Compound; Case; Method; Remark; H–Cl distance between the reacting atoms in the transition state [angstrom]; Hf–O distance between the reacting atoms in the transition state [angstrom]; Shortest of the 3 reacting O–H distances at the transition state [angstrom]; Reacting O-H distance at the transition state, longest of 3 [angstrom]; Hf–Cl distance between the reacting atoms in the transition state [angstrom]
a-HfO2 (6.7 OH/nm²); "reaction O-H* + HfCl4 → O-HfCl3* + HCl at a full inhibitor layer of FC6H4NH2 (bound by FC6H4NH2 + OH* → C6H5NF* + H2O; 3.3 per nm²), less one molecule per cell,, 1.19 nm² surface unit cell"; r²SCAN+rVV10; one patch of a glass that a learned potential made; 1.30; 2.00; 0.97; 2.68; 2.84